crystal, space group, functional, E_form [eV atom⁻¹]
ordered CdS0.25Se0.5Te0.25, R3m, DFT-LDA, -0.46